compound; space group; system; method; remark; surface energy [J/m2]
(0001)-oriented Nb3Te4 surface; P6_3/m, no. 176; 9.1 Å thick; DFT-LDA; doubtful: it includes the strain energy of another functional's geometry; 1.09